Simulation summary

Co6GaGe (P4/mmm), (112) surface / DFT-r2SCAN / work function 4.9 eV
SrGaGe (P63/mmc, no. 194), (10-13) slab / DFT-r2SCAN / work function 3.4 eV
Pr2InH2 (I4/mmm), (105) surface / DFT-r2SCAN / work function 3.2 eV
Ti3N2 (R-3c, no. 167), (11-23) slab / DFT-r2SCAN / work function 3.9 eV
Co6InGe (P4/mmm), (101) surface / DFT-r2SCAN / work function 4.3 eV
PrRh2Ge2 (I4/mmm, no. 139), (001) slab / DFT-r2SCAN / work function 2.3 eV